{"formula": "gaseous PdF3", "case": "name: palladium trifluoride", "xc": "ωB97M-V without VV10//ωB97X-D3(BJ)", "remark": "not checked against measurements", "orientationally averaged static electronic polarizability [Å³]": 5.66}
{"formula": "gaseous RhH(CO)3", "case": "name: tricarbonylhydridorhodium", "xc": "ωB97M-V without VV10//ωB97X-D3(BJ)", "remark": "not checked against measurements", "orientationally averaged static electronic polarizability [Å³]": 12.2}